DFT results

As measured, MgTe (P63mc) has a band gap of 3.49 eV (β, wurtzite, direct). When wurtzite MgTe is calculated with PW91, the calculated smallest direct gap is 2.408 eV.

We ran GGA-PBEsol on neutral interstitial In (In_i) in In3GaS6 (indium gallium sulfide) (#146) (supercell of 30 atoms) and found that its calculated widest gap near the Fermi level is 0.269 eV and its calculated gap between filled and empty levels is 0.000 eV.

When ZrWSi (zirconium tungsten silicide) (#189) is calculated with r²SCAN, the energy of formation is -0.55 eV per atom.

When a two-dimensional (2D) nanosheet of WSSe (#160) (3 ML) is calculated with PBE+D3(BJ), the mean distance to the nearest neighbour is 2.454 Å, the height between the outermost atoms is 15.67 Å and the mean spacing of the layers is 6.205 Å.

When the (001) surface of CoFe (Imma) (4.0 Å film) is calculated with GGA-PBEsol, the work function is 4.91 eV.

In experiments on GaS (hexagonal, P63/mmc), the density is 3.8 g/cm³ (298 K). We ran r2SCAN+D3(BJ) on GaS (gallium sulfide) (#187) and found that its lattice constant a is 3.576 Å, its lattice constant c is 15.49 Å, its density is 3.943 g/cm³, its mean distance to the nearest neighbour is 2.325 Å and its mean spacing of the layers is 7.744 Å.

When a (0001) slab of ilmenite-type ZnSnO3 (#148) (14.0 Å thin film) is calculated with PBEsol+D3(BJ) (remark: doubtful: it includes the strain energy of another functional's geometry), the surface energy is 1.05 J/m².

When FeSi0.5Ge0.5 (alloy, P213) is measured, the saturation moment per atom is 0.1 μB (polycrystal, spontaneous moment). When Fe2GeSi (P21) is calculated with GGA-PBE, the net moment is 0.50 μB per atom.

We ran r²SCAN on IrNiCuAl3 (P4mm) and found that its density of states within about 0.4 eV of the Fermi level is 0.246 states/eV per atom.

We ran RPBE on Hf replacing La (HfLa) in KLaO2 (potassium lanthanum oxide) (#166) (1 out of 7) and found that its calculated widest gap near the Fermi level is 3.887 eV and its calculated gap between filled and empty levels is 0.000 eV.

We ran HSE on a (010) slab of AuAlC2N4 (#12) (7.9 Å thin film) and found that its calculated smallest direct gap is 3.546 eV.

We ran r²SCAN on a (110) slab of Na2CdSi (sodium cadmium silicide) (#216) (9.9 Å thin film) (remark: doubtful) and found that its density of states within about 0.2 eV of the Fermi level is 0.039 states/eV per atom.

When TaNbN2 (Imm2) is calculated with PET-MAD-S 1.6 (machine-learned potential), the energy of formation is -1.37 eV per atom.

When a (100) slab of MgGeO3 (#12) (18.5 Å thin film) is calculated with GGA-PBEsol, the mean distance to the nearest neighbour is 1.822 Å, the distance between the film's outermost nuclei is 18.46 Å and the shortest distance between two atoms is 1.735 Å.

When a two-dimensional (2D) nanosheet of Sn2PtS3Se3 (#8) (2 ML) is calculated with r2SCAN+rVV10 (remark: doubtful), the electron affinity is 4.88 eV.

When a (110) slab of zinc-blende SiGe (9.8 Å thick hydrogen-passivated film) is calculated with GGA-PBEsol, the electron affinity is 3.51 eV.